Computed values

At the GGA-PBEsol level, ordered Zr0.25Ti0.75O2 in No. 8 (biaxially strained by +1% in the (010) plane) shows a directional harmonic mean hole mass ⟨1/mh*⟩⁻¹ of 3.110 m0, a strain energy of 1.999 meV/atom and an average in-plane stress (tensile positive) of 2.696 GPa.

At the MACE-MPA-0+D3(BJ) (machine-learned potential) level, Hf2PbSiO8 in No. 119 shows a formation enthalpy of -2.76 eV/atom.